DFT results

When tetragonal GeSi₂ (I4̄m2) is calculated with r2SCAN+rVV10, the calculated min. direct gap is 0.76 eV. We ran HSE06 hybrid DFT on triclinic VLa₂LiO₆ (P1̄) and found that its calculated min. direct gap is 4.48 eV.